DFT results

[r2SCAN] TaHf2Sc3B12(0001) slab [#191]: surface energy γ = 3.27 J m-2
[HSE06] RbAsP2O7 [P-1]: calculated minimum direct band gap = 6.50 eV, calculated energy gap including spin-orbit interaction = 6.50 eV
[r2SCAN] ordered CuBSe1.5S0.5 [#5]: net magnetic moment μ = 0.00 μB/atom
[r2SCAN] MgSiAs2 [C222]: V/N = 23.3 Å³ per atom
[r2SCAN+rVV10] ordered Cs0.75Rb1.25SHI [#160]: formation energy = -1.25 eV/atom
[HSE06+D3] TiSrSiO5 [#15]: calculated bandgap = 4.67 eV
[Meep, on r2SCAN] Zn3Ni5 [#65]: wire-grid polarizer extinction ratio at 365 nm = 20.7 dB, pass-axis transmittance of the wire grid at 365 nm = 64 %
[r2SCAN] HfCu3O4 [#12]: modulus of rigidity = 29 GPa, Young's modulus of elasticity = 80 GPa
[Boltzmann equation in r2SCAN, with Ir's mass set to 300] IrVGe [#216], temperature: 300, mass of: Ir, mass: 300.0: relative coherence contribution to the lattice thermal conductivity at 300 K (BTE, r2SCAN, one element's mass changed) = 0.78 %, four-phonon scattering fraction for heat-carrying modes at 300 K from the Boltzmann transport equation with r2SCAN and an altered atomic mass for one element = 3.1 %, phonon MFP at 50% κ_L accumulation at 300 K from the r2SCAN BTE with the atomic mass of one element modified = 143.6 nm, r2SCAN phonon thermal conductivity in the a direction at 300 K from Boltzmann transport theory with one element's mass artificially altered = 30.16 W m-1 K-1, r2SCAN lattice thermal conductivity κ_lat in the b direction at 300 K from the Boltzmann transport equation with one element's mass altered = 30.16 W m-1 K-1, κ_L along c at 300 K (r2SCAN BTE, mass of one atomic species changed) = 30.16 W m-1 K-1
[r2SCAN] Ca5Sm2Rh [R-3m]: formation energy = -0.20 eV/atom
[PBEsol] SnPt9Ti2 [#123]: formation energy = -0.73 eV/atom
[r2SCAN] PdBa2 [#164]: modulus of rigidity = 6 GPa, Young's modulus of elasticity = 15 GPa
[r2SCAN] Tc2Y [#57]: K_0 = 164 GPa
[r2SCAN+U] Al2MnNiAg4O8 [#10]: K_0 = 164 GPa
[r2SCAN+U] MoTaBa2O6 [#225]: V/N = 13.9 Å³ per atom
[DD-r2SCANH] KBO2 [R-3c]: minimum direct energy gap less the fundamental gap with the dielectric-dependent hybrid DD-r²SCANH = 0.00 eV